formula	space group	system	functional	remark	result
amorphous Ga-Zn oxide (Ga:Zn = 1:2)	-	O atom (bonded to 1 Ga and 2 Zn; to 1 Ga and 3 Zn without the defect; 3.39 Å from the defect) at an O vacancy with one H 3.9 Å away (charge -1; as H on metal; the missing O was bonded to 1 Ga and 3 Zn; the metals nearest to the vacant site are Zn at 1.5 Å, Zn at 1.6 Å, Zn at 1.8 Å, Zn at 2.0 Å and Zn at 3.3 Å)	r²SCAN	not checked against measurements; a learned potential made the glass; metals trap two of the electrons, and in HSE06 such forms are almost never as stable as charge +1; without the cell's charged background, about 0.2 eV higher per unit of positive charge; with the core hole its sign may differ	initial-state O 1s core-level shift (CLS) from the mean O binding energy in the defect-free film -0.33 eV; ΔEB(O 1s, initial state) with respect to the same site in the defect-free cell -0.56 eV
amorphous indium-zinc oxide (1:2 In:Zn)	-	O atom (bonded to 2 In and 2 Zn; 3.32 Å from the defect) at an O vacancy (charge +2; the missing O was bonded to 1 In and 3 Zn; nearest metals Zn at 2.3 Å, In at 2.4 Å, Zn at 2.8 Å, Zn at 2.9 Å and Zn at 3.0 Å)	HSE06 on r2SCAN geometries	such values missed their lab check; a learned potential made the glass	nuclear quadrupole coupling constant C_Q of ¹⁷O 1.67 MHz
SnO2(110) (rutile, fluorinated, F coverage 9.3 nm⁻²)	-	reaction Sn(tfac)* + 3 F* → Sn vacancy + SnF3(tfac)(g) (tfac = trifluoroacetylacetonate) at a top Sn atom (originally bonded to 5 O and 1 F), 1.29 nm² cell	RPBE//r2SCAN+rVV10	not checked against measurements; sensitive to the slab's thickness	E_des of the etch product 1.30 eV
polar orthorhombic (Pca21) Hf0.75Zr0.25O2 with Mg on 3.12% of the cation sites and compensating vacancies on 1.56% of the O sites	-	stress-free, one quasi-random Hf23Zr8MgO63 cell, uniform polarization reversal through the tetragonal structure	r2SCAN+rVV10	this method missed its lab check; real films switch at far lower fields	intrinsic switching field from the maximum slope of the energy path, forward 13.7 MV/cm; intrinsic coercive field from the maximum slope of the switching path, backward 12.6 MV/cm
the reaction Ir(C2H4)2(acac)* + O* → Ir(C2H4)2* + CH3C(O)2CHC(CH3)O* on Ir(211) precovered with 7.7 O per nm²	-	1.82 nm² cell, acac: acetylacetonate	harmonic transition-state theory on rev-vdW-DF2	this method missed its lab check on clean surfaces' barriers; the barrier may be too high, as the path starts above the reactants' lowest state; the path may rise further; only an estimate, as no saddle converged; may be too fast, as any rise to the separated fragments isn't counted	log10 of the forward rate coefficient in s⁻¹ per surface site at 200 °C, for unit coverages of the reactants -15.9; log10 of the forward rate coefficient in s⁻¹ per surface site at 300 °C, for unit coverages of the reactants -11.1; log10 of the forward rate coefficient in s⁻¹ per surface site at 400 °C, for unit coverages of the reactants -7.8
gaseous dicarbonyl(cyclopentadienyl)cobalt (CoCp(CO)2)	-	C atom (bonded to O and Co; one of 2 alike), isolated molecule	all-electron r2SCAN ΔSCF on r2SCAN+rVV10 geometries	-	shift in C 1s core ionisation energy relative to carbon attached to 4 H in CH4 gas 1.96 eV
single-layer NbOI2-type NbOClI in which Cl and I occupy alternate bridge sites and each short metal pair straddles a bridging Cl	-	uniform polarization reversal at fixed lattice	r²SCAN	not checked against measurements	barrier to ferroelectric switching 22.00 meV per 8-atom cell
InAs (F-43m) with Y on 3.12% of the In sites (5.6×10²⁰ cm⁻³)	-	periodic array of neutral dopants, at the undoped r2SCAN+rVV10 lattice, no spin-orbit coupling	HSE06 on r2SCAN geometries	this method missed its lab check	calculated dopant-induced band-gap change ΔEg between host-derived band edges 0.153 eV
amorphous In-Ga-Zn oxide (In:Ga:Zn = 1:3:6)	-	O atom (neighbours Zn at 1.85 Å (which has 3 O), Ga at 1.96 Å (5 O), Zn at 1.98 Å (4 O), Zn at 2.10 Å (4 O); 3.27 Å from the defect) at an O vacancy (charge 0; the missing O was bonded to 4 Zn; nearest metals Zn at 1.6 Å, Zn at 1.8 Å, Zn at 1.9 Å, Zn at 2.6 Å and Ga at 3.5 Å)	LAK ΔSCF on r2SCAN geometries	not checked against measurements; a learned potential made the glass	ΔBE(O 1s) relative to the O mean in the defect-free film -0.37 eV
monoclinic hafnium oxide	-	complex of an O vacancy and Nb replacing Hf, charge 0, spin 1/2, on the O site with 4 Hf at a mean 2.20 Å, about C1 symmetry, nucleus: Hf with 6 O at 2.06 to 2.19 Å, 3.35 Å from the atom with the most spin	HSE	-	spin density integrated over the atom's Voronoi cell -0.011 electrons; s-projected spin magnetization within the atom's PAW sphere -0.001 electrons; local p-channel spin population (PAW-sphere projection) -0.001 electrons; Nd↑ − Nd↓ in the atom's PAW sphere -0.002 electrons
WSi2	I4/mmm	0.2 at.% excess Si	RPBE + transition-state theory with r2SCAN vibrations	the same calculation in r2SCAN missed its lab check on diffusion in compounds; a lower path may exist; may not be converged with the cell's size	diffusion activation energy Q in the c direction at 300 °C for net transport of entire formula units (not tracer diffusion) 7.07 eV; log10[Df.u. (cm² s⁻¹)] for net mass transport, not tracer diffusion, at 100 °C, ∥ c -94.7; log10[Df.u. (cm² s⁻¹)] for net mass transport, not tracer diffusion, at 300 °C, ∥ c -61.4; log10[Df.u. (cm² s⁻¹)] for net mass transport, not tracer diffusion, at 400 °C, ∥ c -52.2
α-cristobalite SiO2(101) with 4.9 single silanols per nm²	-	reaction O-Zr(C5H5)(NMe2)2* + O → O-Zr(C5H5)(NMe2)(NMeCH2)* + OH (hydrogen abstraction by a radical; following O-H* + ZrCp(NMe2)3 → O-Zr(C5H5)(NMe2)2* + HNMe2; the grafted Zr is bonded to one O of the surface), 1.63 nm² cell	HSE06-D3(BJ)//r2SCAN+rVV10	not checked against measurements	E_rxn (non-interacting reactants to non-interacting products) -0.55 eV
amorphous In-Ga-Zn oxide (In:Ga:Zn = 4:1:1)	-	Zn atom (bonded to 5 O; to 4 O without the defect; 3.35 Å from the defect) at interstitial H (charge -1; as a hydroxyl; nearest metals Zn at 2.4 Å, In at 2.7 Å, In at 3.1 Å, Ga at 3.1 Å and Ga at 3.2 Å)	r²SCAN	such values missed their lab check; a learned potential made the glass; it may ionize in a larger cell; metals trap two of the electrons, and in HSE06 such forms are almost never as stable as charge +1; includes a lasting rearrangement of the glass	⁶⁷Zn quadrupolar coupling constant C_Q 15.9 MHz; electric field gradient asymmetry parameter 0.41
gas-phase abstraction Ru(MeCp)2 + NH2 → Ru(cyclo[C(CH2)CHCHCHCH])(MeCp) + NH3	-	-	transition-state theory with Eckart tunneling on ωB97M-V//ωB97X-D3(BJ)	not checked against measurements	log₁₀ of the rate coefficient in cm³ molecule⁻¹ s⁻¹ at 100 °C in the high-pressure limit -16.6; log₁₀ of the rate coefficient in cm³ molecule⁻¹ s⁻¹ at 200 °C in the high-pressure limit -16.0; log₁₀ of the rate coefficient in cm³ molecule⁻¹ s⁻¹ at 300 °C in the high-pressure limit -15.5; log₁₀ of the rate coefficient in cm³ molecule⁻¹ s⁻¹ at 400 °C in the high-pressure limit -15.2
short-circuited capacitor of wurtzite Al0.67Sc0.33N (0001) between a Pt(111) bottom electrode and a Pd(111) top electrode	-	8 cation planes thick, ordered alloy with zigzag chains of the rarer cation, fcc Pt and fcc Pd strained to fit the film, abrupt single-domain model	spin-polarized r2SCAN+rVV10 on geometries relaxed without spin	not checked against measurements	areal energy difference ΔE/A (polarised up minus polarised down) 0.15 J m⁻²
Al4Sb3As	P-43m	interstitial Pd, an ordered alloy	DD-RSH-CAM	a lower state may be missing; unreliable, as a larger cell changes the relaxation energy greatly; this method missed its lab check on levels	lattice relaxation energy for electron capture by the +1 charge state 0.16 eV
diamond-cubic germanium	-	complex of interstitial O and a N substitutional, at the measured lattice, charge 0, spin 1/2, about C1 symmetry, nucleus: Ge with 4 Ge at 2.44 to 2.45 Å, 2.45 Å from the atom with the most spin	DD-PBE0 on HSE06 geometries	-	spin density integrated over the atom's Voronoi cell 0.044 electrons
CH2CCH(a) → CH2(a) + CHC(a), HfN(100), Hf/N termination	-	-	harmonic transition-state theory on optB88-vdW//rev-vdW-DF2	the same calculation in rev-vdW-DF2 missed its lab check on barriers	log₁₀ of the forward rate constant kf (s⁻¹) at 200 °C 0.0; log₁₀ of the forward rate constant kf (s⁻¹) at 300 °C 2.2; log₁₀ of the forward rate constant kf (s⁻¹) at 400 °C 3.7; log10 of the reverse reaction rate per site in s⁻¹ at unit coverages and 300 °C 8.5
the gas-phase protolysis MoO(OH)Cl3 + H2O → MoO(OH)2Cl2 + HCl	-	-	r2SCAN-D4//ωB97X-D3(BJ)	the same calculation in ωB97M-V missed its lab check on activation energies; the saddle lies below the separated products	activation enthalpy ΔH‡ at 298 K for the singlet pathway from isolated reactants -14.1 kJ mol⁻¹
CF2 adsorbed on bare NiO(100)	-	coverage 0.73 per nm², intact	rev-vdW-DF2//r2SCAN+rVV10	not checked against measurements; no Hubbard U	binding energy to the surface (negative if bound) -1.83 eV
gaseous GeMe2Br2	-	name: dibromodimethylgermane	G0W0@ωB97X-D3(BJ)//ωB97X-D3(BJ)	-	binding energy of the occupied level numbered 1 from the HOMO, degenerate sets counted once 10.4 eV; binding energy of the occupied level numbered 2 from the HOMO, degenerate sets counted once 10.4 eV; binding energy of the occupied level numbered 3 from the HOMO, degenerate sets counted once 10.8 eV; binding energy of the occupied level numbered 4 from the HOMO, degenerate sets counted once 12.2 eV; binding energy of the occupied level numbered 5 from the HOMO, degenerate sets counted once 12.3 eV; binding energy of the occupied level numbered 6 from the HOMO, degenerate sets counted once 14.8 eV
ruthenium (Ru)	P63/mmc, #194	Ti-S complex formed by replacing two Ru atoms with one Ti and one S, 96-site supercell, 2.62 Å apart, on lattice sites 2.65 Å apart, sharing 1 host neighbour	r²SCAN	this method missed its lab check on indium's pairs in Cu and Ag	binding energy of the complex (positive if association is favoured) 0.295 eV
tetragonal SrTiO3(001) with SrO termination, initially bare, after uptake of 5.0 HF/nm²	-	1.21 nm² cell	HSE06//r2SCAN+rVV10	a rebuilt layer, which a real surface needn't reach	valence band maximum of the slab's upper half relative to vacuum -7.18 eV; lowest unoccupied state in the upper half of the slab, referenced to the vacuum level -3.58 eV
a-InGaZnO (In:Ga:Zn = 1:3:2)	-	O atom (bonded to 2 Ga and 1 Zn; 2.77 Å from the defect) at an O vacancy holding one H (charge -1; as H on metal; the missing O was bonded to 2 Ga and 1 Zn; nearest metals Ga at 1.5 Å, Ga at 1.6 Å, Zn at 2.0 Å, Ga at 3.5 Å and Zn at 3.5 Å)	LAK on r2SCAN geometries	such values missed their lab check; a learned potential made the glass; metals trap two of the electrons, and in HSE06 such forms are almost never as stable as charge +1	nuclear quadrupole coupling constant C_Q of ¹⁷O 4.06 MHz